Within DFT (r2SCAN), a Zn atom (bonded to 4 O; 3.21 Å from the defect) at interstitial H (charge +1; as a hydroxyl; nearest metals Ga at 2.3 Å, In at 2.7 Å, In at 2.7 Å, In at 2.9 Å and In at 2.9 Å) in amorphous mixed oxide of indium, gallium and zinc in the atomic proportions 3:1:2 (remark: such values missed their lab check; a learned potential made the glass; includes a lasting rearrangement of the glass) is found to have a ⁶⁷Zn quadrupolar coupling constant C_Q of -22.6 MHz and an electric field gradient asymmetry parameter of 0.41.